Simulation summary

2H-S2W (P6_3/mmc, hexagonal), B interstitial by DD-RSH-CAM (remark: a lower state may be missing; a charge may not be stable; a further charge may be stable; this method missed its lab check) -> lowest stable net charge -1 e